Compound	Space group	Method	Remark	ΔH_mix relative to MnB2 (R-3m) and WB2 (R-3m) [meV per atom]
B8 Mn1 W3	No. 6	r2SCAN-L	doubtful: it includes the strain energy of another functional's geometry	10.06